DFT results

Q: What does MS2 give for rhombohedral BiFeO3 [R3c, no. 161] ((0001) plane strained biaxially by +2%)?
A: The net moment is 0.00 μB/atom.
In experiments on BiFeO3 (perovskite), the saturation moment per atom is 0.01 μB (in a saturating field, 5 K, weak ferromagnetism of canted antiferromagnet, epitaxial film, SQUID magnetometry).

Q: What does DFT-LDA give for TaCrN2 [P-6, no. 174]?
A: The net moment is 0.25 μB/atom.

Q: What does DFT (PBE) give for MnTe2 [Pa-3]?
A: The net moment is 0.37 μB/atom.

Task: estimate the DFT (r2SCAN) result for Ba3CaV2O9 [P6_3/mmc, no. 194].
Answer: net moment 0.00 μB/atom